rhombohedral yttrium oxide fluoride (space group R-3m), silver substituting for yttrium by DD-RSH-CAM → d<sub>min</sub>(Ag–O), q = +2 1.91 Å, displacement of Ag from the lattice site in charge state +2 0.96 Å, d<sub>min</sub>(Ag–O), q = 0 2.09 Å, displacement of Ag from the lattice site in charge state 0 0.54 Å, d<sub>min</sub>(Ag–O), q = -1 2.09 Å, displacement of Ag from the lattice site in charge state -1 0.23 Å
alpha-quartz GeO2 (space group P3121), interstitial Ag by r2SCAN → d<sub>min</sub>(Ag–O), q = +2 2.07 Å